Computed values

hydroxylated (101) face of α-cristobalite SiO2 with 4.9 OH nm⁻² present as single silanols, band of the Si-O stretch of OH bonded to Si (mixed with the motion of the slab's own bonds; bend of OH bonded to Si; the higher in wavenumber of 2 such; 3 modes per cell) at the reacting site after the step La-O-H* + HfCl4 → La-O-HfCl3* + HCl (earlier: LaCp3 binds at O-H and loses Cp as CpH, then H2O replaces the grafted group's Cp with OH, releasing CpH (twice)), cell area 1.6 nm² by rev-vdW-DF2 (remark: the product may have lower forms) -> mean length of the bonds involved in the stretch 1.636 Å